Computed values

We ran rev-vdW-DF2 on MoPt$_3$SSe$_4$Te$_3$ (space group Pm) and found that its formation energy is -0.13 eV atom⁻¹.
We ran rVV10 on Al$_2$B$_{12}$CN$_{13}$ (space group P1) (dopants on mutually distant sites) and found that its theoretical widest DOS gap near the Fermi level E$_F$ is 2.129 eV and its theoretical E$_{gap}$ (HOMO-LUMO) is 0.501 eV.